CoVRhSe$_4$ (cobalt vanadium rhodium selenide) (space group Cm) was studied in PBEsol, where its E$_f$ equals -0.51 eV atom⁻¹.